{"compound": "Ru(CO)3⁻ + I dissociation channel of isolated RuI(CO)3⁻", "method": "ωB97M-V//ωB97X-D3(BJ)", "remark": "not checked against measurements; unsure, as CCSD(T) disagrees", "dissociation energy D_0 [eV]": 3.64}
{"compound": "the gas-phase dissociative ionization e⁻ + InMe2(NiPr2) → InMe(NiPr2) + CH3⁺ + 2 e⁻", "method": "PBE0-D3(BJ)//ωB97X-D3(BJ)", "remark": "not checked against measurements", "thermochemical onset at 0 K [eV]": 12.61}